Simulation summary

According to harmonic transition-state theory on rev-vdW-DF2, the reaction Rh(hfac)(CO)2* → Rh(hfac)(CO)* + CO* on Rh(111) precovered with 7.6 H per nm² (1.57 nm² cell, hfac: hexafluoroacetylacetonate) (remark: this method missed its lab check on clean surfaces' barriers; the barrier may be too high, as the path starts above the reactants' lowest state; may be too fast, as any rise to the separated fragments isn't counted) has a log10 of the forward rate constant in s⁻¹ (200 °C) of 9.7, a log10 of the forward rate constant in s⁻¹ (300 °C) of 10.2, a log10 of the forward rate constant in s⁻¹ (400 °C) of 10.5 and a log10 of the reaction probability per collision from the gas (300 °C, if the layer doesn't block it) of 0.0.